Calculated properties

r2SCAN gives Zn₉Cu₂Ca₃ (No. 71) a mean Bader atomic volume of calcium of 13.8 Å3, a mean Bader atomic volume of copper of 17.1 Å3 and a mean Bader atomic volume of zinc of 19.1 Å3.
r2SCAN gives Al₃In₄ZnBa₂ (No. 115) a Re εr at 633 nm wavelength of 0.88 and an imaginary relative permittivity (2nk) at 633 nm of 28.
r2SCAN gives Au₂PdMg₃La₃ (No. 189) a free-carrier plasma frequency of 3.59 eV, a Fermi velocity vF (rms) of 3.91 ×10⁵ m/s, a ρ0 × λ of 15.8 ×10⁻¹⁶ Ω m², an ωp,min of 3.38 eV, a ħω_p (max) of 3.97 eV and a best-axis ρλ of 13.5 ×10⁻¹⁶ Ω m².
r²SCAN+rVV10 gives KAg2PSe3S (Cm) a splitting of the top two valence bands of 0.96 eV.
r2SCAN predicts that Pd₄HfMg₃ (No. 139) has a spectral position of the reflectivity minimum of 430 nm and a R at the reflectance dip of 38 %.
r2SCAN gives Zn2Ti2SnO7 (Cmc21) an E_hull of 112 meV/atom, an atomisation energy per atom of 5.30 eV per atom, a D_calc of 4.63 g/cm3 and a formation energy with SOC of -2.339 eV per atom.
r²SCAN+rVV10 gives BaLa3Te4 (Cmmm) a L* (CIELAB colour) of 40, an a* value of 21, a CIE b* of -12 and a C* value in CIELAB color space of 24.
r²SCAN+rVV10 predicts that cubic K2SnBr6 (Fm-3m) has a 3p orbital population per K atom (occupied states) of 6.0, a normalized first moment of the occupied K 3p projected density of states about the VBM of -12.45 eV, a 5s orbital population per Sn atom (occupied states) of 1.2, a normalized first moment of the occupied Sn 5s projected density of states about the VBM of -7.53 eV, a 5p orbital population per Sn atom (occupied states) of 1.9 and a 4p orbital population per Br atom (occupied states) of 5.4.